First-principles data

Formula & System & Theory & Remark & Result \\
\hline
pristine InAs (110) facet & surface In atom (bonded to 3 As, and to O of the adsorbate; 0.6 Å below the adsorbate-free surface's top heavy atom; one of 2 alike) beside the adsorbed product of the step MoO2Cl2 → MoO2Cl* + Cl*, adsorbed at a surface density of 0.64 × 10¹⁴ per cm² & PBEsol ΔSCF on r2SCAN+rVV10 geometries & its lab check passed, but had no case like this; the product may have lower forms & In 3d5/2 relative binding energy (substrate line set to zero) 0.07 eV \\
amorphous Al$_2$O$_3$ surface with OH at an areal density of 7.2 nm⁻² & In atom (in C2H6In; bonded to 2 C, and to 2 O of the surface) of the adsorbed product of the step O-H* + InMe3 → O-InMe2* + CH4, adsorbed at a surface density of 0.90 × 10¹⁴ per cm² & HSE06 ΔSCF on r2SCAN+rVV10 geometries & not checked against measurements; one small patch, and a learned potential made the glass; the surface is metastable, as it has a lower form; the product may have lower forms & XPS chemical shift of In 3d5/2 referenced to In bound to 3 C in gaseous In(CH3)3 -0.25 eV \\